First-principles data

DFT-LDA gives ZrTe₂ (space group R-3m, no. 166) (pressure: 1.5 GPa) a volume of 28.6 A^3/atom.
DFT-LDA predicts that Al₂BiSbO₈ (space group Immm, no. 71) has a harmonic average of the effective mass of holes over crystal directions of 1.246 m0, an energy of mixing ΔE_mix (reference states: AlBiO₄ and AlSbO₄, both in space group Cmmm) of 5.941 meV atom⁻¹ and a highest Γ-point phonon frequency of the simulation cell of 746.4 cm⁻¹.
DFT (PBEsol) gives MgHg₄SeTe₄ (space group Imm2, no. 44) (remark: without LO-TO splitting) a top zone-centre optical mode of 261 cm⁻¹.
r2SCAN meta-GGA gives PtAu (space group Pm-3m) a density of states within about 0.2 eV of the Fermi energy of 0.748 states/eV per atom and an average vF of 4.932 10⁵ m/s.
GFN1-xTB (tight binding) predicts that Ga₂Al₂P₃Sb (space group C2, no. 5) (pressure: 1.5 GPa) has a volume of 22.4 A^3/atom.
r2SCAN+D3(BJ) predicts that CdSiS3 (space group R-3) has a calculated Eg^dir of 1.976 eV.
DFT-LDA gives InAl2PAs2 (space group I-4m2) (-3% uniaxial strain along [110]) a volume of 22.8 A^3/atom.
DFT (PBEsol) gives ScSbO₄ (space group Cmmm, no. 65) (uniaxially strained by +1.6% along [010]) (remark: without LO-TO splitting) a top zone-centre optical mode of 750 cm⁻¹.
r2SCAN meta-GGA predicts that YAsS2 (space group Cm) has a calculated energy band gap of 1.23 eV.
r2SCAN meta-GGA predicts that RhCu5 (space group R32) has an intrinsic resistivity at 300 K of 6.5 μΩ·cm.
r2SCAN meta-GGA gives V₂Ag₅Au₃ (space group Amm2, no. 38) a mean Ag–neighbor distance (12 nearest neighbors) of 2.897 Å.
Measurements on unstrained MnNi3 (Pm-3m) find an ordered moment of 3.18 μB (powder, for Mn, ordered, W = 0.905, neutron diffraction). DFT-LDA predicts that Cu3Au-type MnNi₃ (biaxially strained by +0.8% in the (001) plane) has a density of states within about 0.2 eV of the Fermi energy of 1.338 states/eV per atom, an average vF of 2.104 10⁵ m/s, a spin polarization near EF of 17.99 % and a maximum atom-resolved spin moment of 2.917 μB.